Computed values

According to r2SCAN, GeSb7Zr4 [Pm] has a plasma frequency of 2.52 eV, a rms Fermi velocity of 4.58 ×10⁵ m/s, a resistivity times mean free path of 37.7 ×10⁻¹⁶ Ω m², a lowest plasma frequency of 1.07 eV, a highest plasma frequency of 3.26 eV and a resistivity times mean free path along best axis of 23.4 ×10⁻¹⁶ Ω m².